Simulation summary

crystal	space group	method	remark	result
NbB2/In2AsP (001)	-	r2SCAN with HSE06 band edges	this method failed a lab check: a barrier's change between two contacts on one III–V crystal; this method failed a lab check: a barrier's change between two nitrides or other such compounds on Si or Ge	barrier height ΦBn -0.105 eV; barrier height ΦBp 0.855 eV
film of hexagonal Pd2Si (10-10) on orthorhombic BaB2Se6 (001)	-	r2SCAN+rVV10 with HSE06 band edges	this method failed a lab check: a barrier's change between two metals on one substrate	barrier height ΦBn 1.33 eV; barrier height ΦBp 1.26 eV
SrMgAg2	Pnma	DFT (r2SCAN)	-	relative mass increase Δm/m0 for the first Mg uptake step 22.3 %
orthorhombic NiB (010) on hexagonal K3Sb (10-11)	-	r2SCAN+rVV10	this method failed a lab check: work of separation	work of separation 0.964 J m-2
rhombohedral KLuS2 (0001) on trigonal CaMg2N2 (0001)	-	r2SCAN+rVV10	-	work of separation 0.173 J m-2; closest atomic contact across the interface 3.01 angstrom; potential step due to the interface dipole -0.785 eV
Pnma TiSi(210) on I4/mmm Ba2HfS4(001)	-	r2SCAN+rVV10 with HSE06 band edges	this method failed a lab check: a barrier's change between two metals on one substrate	barrier height ΦBn -0.147 eV; barrier height ΦBp 1.77 eV
4H-SiC with an a-Mg0.8Tb0.2O0.67N0.29 overlayer	-	DFT (r2SCAN)	a learned potential made the glass	density ρ of the insulating film 4.30 g cm⁻³; insulator ε∞ 3.99
AgTaO3/Ba0.5Ca0.5TiO3 heterojunction (substrate: Ba0.5Ca0.5TiO3(001))	-	a dielectric-dependent hybrid+SOC	-	VBO (first layer − the second layer) 0.296 eV; computed band gap of the first layer 3.29 eV; computed band gap of the second layer 3.39 eV
cubic HfIr3 (111) on cubic Au (111)	-	r2SCAN+rVV10	-	work of separation 3.62 J m-2; closest atomic contact across the interface 2.82 angstrom; contact potential difference Φ(film) − Φ(substrate) -0.409 eV
MgSe/MgS heterojunction (substrate: Zn0.5Mg0.5Se(001))	-	HSE06+SOC	-	CBO (second layer − the first layer) 0.130 eV; VBO (first layer − the second layer) 0.689 eV; computed band gap of the first layer 3.54 eV; computed band gap of the second layer 4.36 eV
monoclinic NbAs2 (001) on cubic NiMnSb (110)	-	r2SCAN+rVV10	-	work of separation 2.37 J m-2; closest atomic contact across the interface 2.47 angstrom; contact potential difference Φ(film) − Φ(substrate) -0.509 eV
Hf4GaC2(10-11)	P63/mmc	DFT (r2SCAN)	-	work function 3.7 eV
tetragonal Ga2AsP (001) [zincblende (100)] on tetragonal SrWO4 (001)	-	r2SCAN+rVV10	-	work of separation 0.876 J m-2; closest atomic contact across the interface 2.07 angstrom; potential step due to the interface dipole 1.18 eV
cubic CeO2 (111) on cubic CaF2 (111)	-	r2SCAN+rVV10	-	work of separation 1.43 J m-2; closest atomic contact across the interface 2.41 angstrom; potential step due to the interface dipole 0.0622 eV
R-3 CaSnO3(01-12) on F-43m InP(110)	-	r2SCAN+rVV10	-	work of separation 0.739 J m-2; closest atomic contact across the interface 2.17 angstrom; potential step due to the interface dipole -0.947 eV
hexagonal ZnS (10-10) on monoclinic GdTaO4 (11-1)	-	r2SCAN+rVV10	-	work of separation 0.749 J m-2; closest atomic contact across the interface 1.94 angstrom; potential step due to the interface dipole 0.730 eV